Simulation summary

crystal  method  Ru-Cl distance in the transition state (breaking bond) [Å]  magnitude of the transition state's imaginary frequency (rigid slab) [cm-1]  net Bader charge on the adsorbate in the transition state [e]  zero-point correction to the forward barrier [eV]
RuCl(CO)3* dissociation to Ru(CO)3* + Cl* on the RuAl(110) surface exposing both Al and Ru  rev-vdW-DF2  3.27  77  -1.80  0.02